Simulation summary

When an I-for-Te substitution in KNaTe (Pnma) (growth conditions most conducive to defect formation) is calculated with r2SCAN+rVV10 with HSE06 band edges (remark: further charges may be stable), the formation energy (E_F = E_g/2) is -0.33 eV.
When a Si-for-Ga substitution in InGa₂N₃ (Cmc2₁) is calculated with r2SCAN with HSE06 band edges (remark: further charges may be stable), the (+/0) CTL above the VBM is 2.15 eV and the donor ionization energy (+/0) is 0.02 eV.
We ran r2SCAN+rVV10 with HSE06 band edges on a Cd interstitial in CdTe (remark: further charges may be stable) and found that its (2+/+) CTL above the VBM is 1.19 eV, its (2+/+) CTL below the CBM is 0.38 eV, its (+/0) CTL above the VBM is 1.30 eV and its donor ionization energy (+/0) is 0.27 eV.
We ran DFT-r2SCAN on a calcium divacancy in α-CaF₂ (remark: the host may rearrange around v_Ca–v_Ca(-1); the host may rearrange around v_Ca–v_Ca(-2)) and found that its (-/2-) CTL above the VBM is 0.85 eV.
We ran r2SCAN with HSE06 band edges on a Cl-for-O substitution in Sr₆Pd₅O₁₅ (C2) (Wyckoff 4c, x = 0.14, y = 0.85, z = 0.85, at equilibrium with the competing phases the host would decompose into) (remark: further charges may be stable) and found that its formation energy (E_F = E_g/2) is 1.54 eV.
When the (010) surface of CdC10N2H8I2 (Cmmm) (ending in H2I over 2 H) is calculated with r2SCAN+rVV10, the surface relaxation Δz of the outer I atoms (relative to the slab center, outward positive) is -0.01 angstrom and the surface relaxation Δz of the outer H atoms (relative to the slab center, outward positive) is 0.00 angstrom.
When the (1 0 1) Sc₅Si₂Te surface (I4/mcm) (top layer a half-occupied layer of Sc, then Sc and Si) is calculated with DFT-r2SCAN, the surface relaxation Δz of the outer Sc atoms (relative to the slab center, outward positive) is -0.11 angstrom.
We ran r2SCAN+rVV10 on the (1 0 0) YAgSn₂Se₄ surface (P2/m) (top layer a half-occupied layer of AgSn, then 2 Se) and found that its average surface stress (f_xx + f_yy)/2 (positive in tension) is 0.0 N/m.
We ran r2SCAN+rVV10 with HSE06 band edges on a Te vacancy in tetradymite-type Sb₂Te₂Se (remark: further charges may be stable) and found that its (2+/0) CTL above the VBM is 0.17 eV and its (2+/0) CTL below the CBM is 0.17 eV.
When Ge on As's site in Ba(AsF6)2 (P1) (site 1a at 0.9 0.67 0.74) is calculated with r2SCAN+rVV10 with HSE06 band edges (remark: further charges may be stable), the ZPL of the conduction-band-to-defect transition (initial charge state 0) is 5.48 eV, the relaxation energy for electron capture in charge state 0 is 2.73 eV, the average phonon energy ⟨ħω⟩ for electron trapping at a defect of charge 0 is 52 meV, the lower bound to the Huang-Rhys S factor for electron capture at a centre in charge state 0 is 52.2, the classical barrier for nonradiative electron capture in the 0 charge state is 0.69 eV and the emission peak energy for radiative electron capture in charge state 0 is 2.75 eV.
When the (01-12) surface of Ba3MgPtO6 (R-3c) (ending in O over Ba, from the bulk band edges) is calculated with DFT-HSE06, the E_vac − E_CBM is 0.64 eV.
When the (101̄1) Ru₅Pt surface (P6̄2m) (top layer Ru, then Pt and, on the other side, top layer Ru, then Ru, Ru, Ru and Pt) is calculated with DFT-r2SCAN, the mean specific surface energy is 3.23 J/m2 and the mean direction-averaged surface stress (tensile positive) is 3.5 N/m.
We ran DFT-HSE06 on the (0 0 1) C₉H₁₀AgNO₂ surface (P2₁) (top layer H, then H (out of CH), C (out of CH), H, C, C and CH, from the bulk band edges) and found that its E_vac − E_CBM is 1.14 eV.
We ran DFT-r2SCAN on the (3 1 1̄) Hf₂Cr₂C₃ surface (C2/m) (top layer Cr, then Hf₂C₃) and found that its on-site magnetic moment μ of the outermost Cr atoms is 1.94 Bohr magnetons.
We ran r2SCAN with HSE06 band edges on a Mg-for-Li substitution in LiGaSi₂O₆ (C2/c) (growth conditions most conducive to defect formation) (remark: The perfect crystal gains by a distortion that a defect or a carrier set off in another calculation, so it is probably unstable at 0 K, and these numbers are for the undistorted form) and found that its formation energy (E_F = E_g/2) is -0.37 eV.
We ran DFT-r2SCAN on the (001) surface of CaIr2Ge2 (I4/mmm) (ending in Ca over Ge) and found that its vacuum work function is 2.27 eV.
When a Te vacancy in Ge₂TeSe (R3m) (growth conditions most conducive to defect formation) is calculated with r2SCAN+rVV10 with HSE06 band edges, the formation energy (E_F = E_g/2) is 1.08 eV.
When the (1 0 1) face of Rb₂BiMoO₄(PO₄) (Ibca) (top layer a half-occupied layer of O, then O, a half-occupied layer of O and Rb) is calculated with DFT-r2SCAN, the surface relaxation Δz of the outer O atoms (relative to the slab center, outward positive) is -0.52 angstrom.
We ran r2SCAN+rVV10 on the (103) surface of Ca2SnSe3 (Immm) (ending in Ca2SnSe3 over Ca2SnSe3) and found that its surface energy is 0.47 J/m2.
We ran DFT-r2SCAN on the (1 0 1) scheelite-type KReO₄ surface (top layer O, then O, Re and O, from the bulk band edges) and found that its E_vac − E_CBM is 4.59 eV.
We ran DFT-HSE06 on a F-for-Se substitution in AgCuHgSiSe₄ (I4̄) and found that its (+/0) CTL above the VBM is 0.85 eV and its donor ionization energy (+/0) is 0.00 eV.
When the (1 1 0) ZrSe₃ surface (Cmcm) (top layer Se, then Se and Zr) is calculated with r2SCAN+rVV10, the average surface stress (f_xx + f_yy)/2 (positive in tension) is 0.2 N/m.
When a S interstitial in KLaS₂ (R3̄m) is calculated with DFT-HSE06, the (2+/0) CTL above the VBM is 0.77 eV, the (2+/0) CTL below the CBM is 2.71 eV, the (0/2-) CTL above the VBM is 3.00 eV and the (0/2-) CTL below the CBM is 0.49 eV.
When the (0 0 1) ZnInGaTeSe₃ surface (P1) (top layer a half-occupied layer of Te, then Se, from the bulk band edges) is calculated with DFT-HSE06, the E_vac − E_CBM is 4.30 eV.